DFT results

* W(110) (bare) against a-Si₃N₄ terminated by NH₂ at 4.3 per nm² and NH at 4.3 per nm², initial uptake of tetrakis(dimethylamido)hafnium after the inhibitor butanal (100 Pa; a full layer wherever it stays), 10 Pa precursor partial pressure: transition-state theory on r2SCAN+rVV10 (no better than guessing on published processes) (remark: this method missed its lab check on sticking probabilities; first steps on ideal surfaces, not a film's selectivity; one patch of a glass that a learned potential made; the slab has a lower form; this approach missed its lab check on selectivity; uptake on W(110) may be too high) log10 uptake rate on W(110) minus log10 uptake rate on Si₃N₄ at 150 °C -17.0, log10 uptake rate on W(110) minus log10 uptake rate on Si₃N₄ at 250 °C -14.1, log10 uptake rate on W(110) minus log10 uptake rate on Si₃N₄ at 350 °C -12.0